DFT results

We ran mBEEF on a (100)-oriented InPd3 surface (Pmmn) (9.2 Å thick) (remark: doubtful: it includes the strain energy of another functional's geometry) and found that its surface energy is 1.09 J m⁻².